{"formula": "tetragonal RuO2", "sg": "P4_2/mnm, tetragonal", "case": "N at an interstitial site, N kicks out one O and occupies its site, NH3 and H2 partial pressures of 1 bar each, neglecting compound formation", "xc": "r2SCAN meta-GGA", "remark": "not checked against measurements; run without spin, though r2SCAN would give the crystal moments", "log10 of the solubility in N atoms per host atom (100 °C)": -60.7, "log10 of the solubility in N atoms per host atom (400 °C)": -32.9, "log10 of the solubility in N atoms per host atom (800 °C)": -19.8}